First-principles data

[HSE06] MgAu3Cu [#15], neutral Mg monovacancy (VMg), supercell size: 30 atoms, reference: pure elements (remark: doubtful: it includes the strain energy of another functional's geometry): formation energy E_f = 1.90 eV
[r²SCAN+rVV10] CuZnGaSe3 [#8], (010) surface, 5.9 Å thick (remark: doubtful: it includes the strain energy of another functional's geometry): specific surface energy = 0.56 J m⁻²